Simulation summary

When the (100) surface plane of Mn2CoAl2B2 (manganese cobalt aluminum boride) in No. 65 (slab thickness = 7.1 Å) is calculated with r2SCAN, the electronic density of states near the Fermi level (within about 0.2 eV) is 0.471 states/eV per atom, the DOS spin polarization near E_F is -11.63 % and the max. atomic spin moment m_s is 3.324 Bohr magnetons.
When the (110) surface plane of ScZrIrAg intermetallic in No. 216 (slab thickness = 7.0 Å) is calculated with optB88-vdW, the electronic density of states near the Fermi level (within about 0.2 eV) is 0.767 states/eV per atom.
We ran r2SCAN on the (001) surface of Au2Cu in I4/mmm (22.9 Å film) (remark: doubtful) and found that its electronic density of states near the Fermi level (within about 0.2 eV) is 0.245 states/eV per atom.
When MoNiB2 (molybdenum nickel boride) in No. 11 is calculated with LDA, the electronic density of states near the Fermi level (within about 0.2 eV) is 0.259 states/eV per atom.
When Sr2MgZn intermetallic in No. 123 is calculated with r2SCAN, the electronic density of states near the Fermi level (within about 0.2 eV) is 0.754 states/eV per atom and the Fermi-surface average of v_F is 4.556 10⁵ m/s.
We ran HSE06 on the (001) surface plane of HfTi2Sb (hafnium titanium antimonide) in No. 63 (slab thickness = 5.9 Å) and found that its electronic density of states near the Fermi level (within about 0.2 eV) is 0.771 states/eV per atom.
We ran HSE06 on a slab cut parallel to the (10-10) plane of Ti4Ir3 intermetallic (around 13 angstroms thick, outermost titanium swapped out for niobium) and found that its electronic density of states near the Fermi level (within about 0.2 eV) is 0.459 states/eV per atom.
We ran r²SCAN+SOC on the (100) surface plane of TiVW intermetallic in No. 129 (slab thickness = 10.8 Å) and found that its electronic density of states near the Fermi level (within about 0.2 eV) is 1.173 states/eV per atom.
We ran PBEsol on the (11-20) surface plane of MgNi4P2 (magnesium nickel phosphide) in No. 166 (slab thickness = 3.8 Å) and found that its electronic density of states near the Fermi level (within about 0.2 eV) is 0.580 states/eV per atom.
We ran HSE06 on a slab cut parallel to the (100) plane of MnAu3 intermetallic (around 8 angstroms thick, outermost gold swapped out for silver) and found that its electronic density of states near the Fermi level (within about 0.2 eV) is 0.358 states/eV per atom and its max. atomic spin moment m_s is 4.566 Bohr magnetons.
We ran HISS on the (010) surface plane of Ag5F6 (silver fluoride) in No. 12 (slab thickness = 4.9 Å) and found that its electronic density of states near the Fermi level (within about 0.2 eV) is 0.506 states/eV per atom.
We ran optB86b-vdW on a (100) film of Ti2WB2 (about 9 Å thick (on the ordered crystal's own axes), with Sc for the outermost Ti) and found that its electronic density of states near the Fermi level (within about 0.2 eV) is 0.635 states/eV per atom.
When a slab cut parallel to the (110) plane of Y2NiZn intermetallic (roughly 10 angstroms thick) is calculated with PBEsol, the electronic density of states near the Fermi level (within about 0.2 eV) is 0.776 states/eV per atom.
When Zr4RhGa intermetallic in No. 97 is calculated with HSE06, the electronic density of states near the Fermi level (within about 0.2 eV) is 0.591 states/eV per atom.
We ran HSE06 on the (100) surface plane of Nb7Ru intermetallic in No. 139 (slab thickness = 4.6 Å) and found that its electronic density of states near the Fermi level (within about 0.2 eV) is 1.010 states/eV per atom.
When the (101) surface plane of Ti2Cr intermetallic in No. 139 (slab thickness = 5.8 Å) is calculated with r²SCAN+rVV10, the electronic density of states near the Fermi level (within about 0.2 eV) is 1.356 states/eV per atom.
When the (10-10) surface plane of Ba2Pd6CuP (barium palladium copper phosphide) in No. 166 (slab thickness = 7.8 Å) is calculated with HSE06, the electronic density of states near the Fermi level (within about 0.2 eV) is 0.340 states/eV per atom.
When the (110) surface plane of PtCu2 intermetallic in No. 141 (slab thickness = 7.8 Å) is calculated with r2SCAN, the electronic density of states near the Fermi level (within about 0.2 eV) is 0.576 states/eV per atom.
We ran r²SCAN+SOC on the (100) surface plane of Ta2Mo intermetallic in No. 12 (slab thickness = 4.0 Å) (remark: doubtful) and found that its electronic density of states near the Fermi level (within about 0.2 eV) is 1.423 states/eV per atom.
When the (110) surface of FePt4Pd in P4/mmm (7.7 Å film) is calculated with r2SCAN, the electronic density of states near the Fermi level (within about 0.2 eV) is 0.980 states/eV per atom, the DOS spin polarization near E_F is -19.11 % and the max. atomic spin moment m_s is 3.436 Bohr magnetons.
When the (100) surface plane of CoNi3 intermetallic in No. 44 (slab thickness = 4.9 Å) is calculated with r2SCAN, the electronic density of states near the Fermi level (within about 0.2 eV) is 0.981 states/eV per atom, the DOS spin polarization near E_F is -73.47 % and the max. atomic spin moment m_s is 2.174 Bohr magnetons.
We ran HSE06+D3(BJ) on a sheet of MgSc2Br6 in C2/m (2 layers) and found that its electronic density of states near the Fermi level (within about 0.2 eV) is 0.478 states/eV per atom.
We ran PBEsol on a slab cut parallel to the (10-10) plane of Au5Ag intermetallic (thickness ≈ 9 Å, indexed as {11-20} in the underlying hexagonal cell, Cu substituted for the outermost Au) (remark: doubtful) and found that its electronic density of states near the Fermi level (within about 0.2 eV) is 0.250 states/eV per atom.
We ran HSE06 on the (100) surface plane of Zr2AuC (zirconium gold carbide) in No. 63 (slab thickness = 8.1 Å) and found that its electronic density of states near the Fermi level (within about 0.2 eV) is 0.487 states/eV per atom.
When the (11-20) surface plane of TaNb2VN4 (tantalum niobium vanadium nitride) in No. 187 (slab thickness = 5.8 Å) is calculated with r2SCAN (remark: doubtful), the electronic density of states near the Fermi level (within about 0.2 eV) is 0.403 states/eV per atom.
When Mg5Pd4Ni in P4/mmm is calculated with r2SCAN (remark: doubtful), the electronic density of states near the Fermi level (within about 0.2 eV) is 0.312 states/eV per atom.
When the (10-10) surface plane of LaRhGa intermetallic in No. 189 (slab thickness = 18.4 Å) is calculated with PBEsol, the electronic density of states near the Fermi level (within about 0.2 eV) is 0.781 states/eV per atom.
When the (100) surface plane of TiAl2 intermetallic in No. 59 (slab thickness = 6.2 Å) is calculated with PBEsol, the electronic density of states near the Fermi level (within about 0.2 eV) is 0.819 states/eV per atom.
When the (11-20) surface plane of Mg2PdAl intermetallic in No. 194 (slab thickness = 10.9 Å) is calculated with r²SCAN+D3(BJ)-ATM, the electronic density of states near the Fermi level (within about 0.2 eV) is 0.482 states/eV per atom.
When the (10-10) surface plane of Ca2Pd4InSn intermetallic in No. 164 (slab thickness = 3.9 Å) is calculated with PBEsol (remark: doubtful), the electronic density of states near the Fermi level (within about 0.2 eV) is 0.679 states/eV per atom.
When the (110) surface plane of Nb2MoZn intermetallic in No. 123 (slab thickness = 4.6 Å) is calculated with r²SCAN+SOC, the electronic density of states near the Fermi level (within about 0.2 eV) is 1.367 states/eV per atom.
When the (010) surface of SrAgAl2Si in Imm2 (4.4 Å film) is calculated with HSE06, the electronic density of states near the Fermi level (within about 0.2 eV) is 0.177 states/eV per atom.